Calculated properties

| Crystal | Symmetry | Case | Theory | Remark | Result |
|---|---|---|---|---|---|
| CuAg₂₄Sr₇F₄₈ | Cmm2 | - | r2SCAN | the magnetic order is undecided | maximum local magnetic moment 0.70 Bohr magnetons; net magnetization 0.06 T |
| Rh₆GeSiAs₂ | Amm2 | - | PBEsol | - | B_0 191 GPa |
| ScBiO₄ | P1̄ | - | r2SCAN+rVV10 | - | ρ_calc 6.99 g/cm³; E_hull (compound itself excluded from the hull) 23 meV per atom; atomization energy per atom 5.23 eV per atom |
| TiCo₁₆Zn₁₅S₃₂ | P4̄ | - | r2SCAN | - | V/N 18.9 Å³/atom |
| GaZnLuO₄ | P4₁22 | (210)-oriented surface | r2SCAN | - | E_surf 1.30 J/m^2 |
| Hf₅Si₃N | P6₃/mcm | - | r2SCAN | - | shear modulus 121 GPa; modulus of elasticity 295 GPa |
| Ba2Ag2O5 | Pbam | (010) surface | r2SCAN | - | electron work function 5.38 eV |
| BiAl₂Ti₄ | P4/nmm | - | r2SCAN | - | average surface energy of the equilibrium crystal shape 1.02 J/m^2; area fraction of the dominant facet family in the Wulff shape 53 %; flatness of the minimum-surface-energy crystal shape 2.27; equilibrium crystal shape (ECS) elongation 1; E_form (5 nm NP) -0.173 eV per atom |
| Li4GaAl3O8 | C2 | neutral Ga vacancy | r2SCAN | - | net moment change per monovacancy (ΔM_vac) 1 Bohr magnetons |
| CdMgSr₃Sb₂Te₂ | P3m1 | - | G₀W₀@r2SCAN (with r2SCAN's spin-orbit coupling added) | - | calculated min. direct gap (G0W0, incl. SOC) 1.66 eV; calculated ΔE_g (direct minus fundamental, SOC-corrected G0W0) 0.00 eV |
| Mg₂SeS | P4̄m2 | - | r2SCAN | - | net spin moment 0.00 μB per atom |
| CaNiBN | P4/nmm | - | r2SCAN | - | shear modulus 80 GPa; modulus of elasticity 202 GPa |